Calculated properties

RhAl (Pm-3m), Li migration by the vacancy mechanism, on Rh's site, paired with a vacancy of Rh by optB86b-vdW on r2SCAN geometries (remark: not checked against measurements) => vacancy–solute binding energy, positive for attraction 0.06 eV
hydroxylated monoclinic HfO2(-111), with 2.3 terminal OH and 2.3 bridging OH per nm², C atom (in C8H19HfO3; bonded to 3 H and C; one of 6 alike) of the adsorbed product of the step O-Hf(OtBu)3* + H2O → O-Hf(OH)(OtBu)2* + tBuOH (earlier: Hf(OtBu)4 binds at O-H and loses OtBu as tBuOH), coverage 0.76 per nm² by r2SCAN ΔSCF on r2SCAN+rVV10 geometries (remark: not checked against measurements; the product may have lower forms) => core-level C 1s binding-energy shift (relative to C bonded to 3 H and C in gaseous Hf(OtBu)4) 0.29 eV, initial-state part of the C 1s shift (relative to C bonded to 3 H and C in gaseous Hf(OtBu)4) 0.93 eV, final-state (screening) part of the C 1s shift (relative to C bonded to 3 H and C in gaseous Hf(OtBu)4) -0.64 eV
gaseous InCl2(iPr-amd), name: dichloro(N,N'-diisopropylacetamidinato)indium by ωB97M-V without VV10//ωB97X-D3(BJ) => permanent dipole moment (PDM) 6.59 D
Si (elemental silicon), C-Pt pair (C_i–Pt_Si), net spin 1 μB at charge +1 and 0 μB at charge 0, in a metastable form at charge 0 by HSE (remark: the same atoms are lower as another defect; a lower electronic state was found; such values missed their lab check) => emission FWHM at 0 K for electron capture in charge state +1 0.11 eV, free-to-bound emission linewidth at 0 K (hole capture in charge state 0) 0.11 eV